{"formula": "rhombohedral LiH3N3C3Se3Cl", "sg": "R3m", "xc": "DFT-LDA", "formation energy from the elements [eV/atom]": -0.20}
{"formula": "rhombohedral BaAgCl6", "sg": "R-3m", "xc": "SevenNet-0 (machine-learned potential)", "formation energy from the elements [eV/atom]": -1.06}
{"formula": "La2Ni4AlSi3", "sg": "P-4m2", "xc": "r2SCAN meta-GGA", "formation energy from the elements [eV/atom]": -0.75}
{"formula": "YTiCu6", "sg": "Pmm2", "xc": "r2SCAN meta-GGA", "formation energy from the elements [eV/atom]": -0.11}
{"formula": "Sr2NiPdTe4", "sg": "C2/m", "xc": "PET-OMat-S (machine-learned potential)", "formation energy from the elements [eV/atom]": -0.83}
{"formula": "tetragonal Pt5SnSb", "sg": "P4/mmm", "xc": "r2SCAN meta-GGA", "formation energy from the elements [eV/atom]": -0.34}
{"formula": "cubic HgPd2Ag", "sg": "Fm-3m", "xc": "RPA@r²SCAN", "formation energy from the elements [eV/atom]": -0.21}
{"formula": "trigonal Ag3RhCo6", "sg": "P3m1", "xc": "HSE06 hybrid DFT", "remark": "doubtful", "formation energy from the elements [eV/atom]": 0.07}
{"formula": "monoclinic Ba2Cu2HfS5", "sg": "C2/m", "xc": "MS0", "remark": "doubtful: it includes the strain energy of another functional's geometry", "formation energy from the elements [eV/atom]": -1.53}
{"formula": "Mn4ZnGaN2", "sg": "P-6m2", "xc": "HSE06 hybrid DFT", "remark": "doubtful", "formation energy from the elements [eV/atom]": -0.12}
{"formula": "Ni3C", "sg": "Pnma", "xc": "rSCAN", "remark": "doubtful: it includes the strain energy of another functional's geometry", "formation energy from the elements [eV/atom]": 0.07, "experiment": "Ni3C (R-3c): formation enthalpy 9.2 kcal/mol, or 0.0997 eV/atom (298 K)"}
{"formula": "orthorhombic TiIrO4", "sg": "Pmmm", "xc": "optB88-vdW", "remark": "doubtful: it includes the strain energy of another functional's geometry", "formation energy from the elements [eV/atom]": -2.14}